Within MACE-MPA-0 (machine-learned potential), GaB2As3 (Cmc21) is found to have a cell volume per atom of 16.6 Å3/atom.
Within LDA, YScTa2O8 (P2) is found to have a cell volume per atom of 11.3 Å3/atom.